Simulation summary

| Compound | Case | Theory | Remark | Result |
|---|---|---|---|---|
| α-cristobalite SiO2(101) with 4.9 single silanols per nm² | reaction O-Mn(EtCp)* + NH3 → O-Mn(NH2)* + EtCpH (co-reactant's ligand exchange; following O-H* + Mn(EtCp)2 → O-Mn(EtCp)* + EtCpH; the grafted Mn is bonded to one O and one OH of the surface), 1.63 nm² cell | rev-vdW-DF2//r2SCAN+rVV10 | r2SCAN+rVV10 missed its lab check on barriers; a lower path may exist | activation barrier relative to the adsorbed state 1.28 eV; transition state energy with respect to the isolated reactants 0.45 eV |
| β-Si3N4(0001) with 6.0 NH2 and 6.0 NH per nm² | reaction N-H* + SnMe(NMe2)3 → N-SnMe(NMe2)2* + HNMe2 (first ligand exchange), 1.50 nm² cell | RPBE//r2SCAN+rVV10 | r2SCAN+rVV10 missed its lab check on barriers | energy barrier relative to the adsorbed reactants 1.40 eV; E$_{TS}$ relative to the separated reactants 1.74 eV; reverse barrier from the adsorbed products 1.37 eV; overall E$_a$ (max. rise from any state to a later state, incl. desorption) 1.74 eV |
| H/Ge(100)-(2×1) with H-Ge-Ge-H dimers | etch step (*Ge)Ge(OH)3 + H2O(g) + NH3(g) → *GeH + Ge(OH)4(g) + NH3(g) (H2O breaking the last Ge-Ge back bond, with NH3 as the proton's relay; once the site has reacted with 2 H2O), 1.28 nm² surface cell | r2SCAN+rVV10 | this method missed its lab check on barriers | activation barrier relative to the adsorbed reactants 0.99 eV; barrier height relative to the separated reactants -0.09 eV; overall E$_a$ (max. rise from any state to a later one, incl. desorption) 1.36 eV |
| clean (110) surface of GaAs strained in-plane by +1.5% | reaction AsH3(g) → AsH2* + H* (dissociative adsorption; AsH2 goes to the Ga atom and H to the As atom) at two bonded surface atoms (bare Ga and bare As), 1.39 nm² surface cell | HSE06-D3(BJ)//r2SCAN+rVV10 | r2SCAN+rVV10 missed its lab check on barriers | activation barrier relative to the adsorbed state 1.20 eV; transition state energy with respect to the isolated reactants 0.36 eV; reverse barrier height E$_b$,rev 1.31 eV |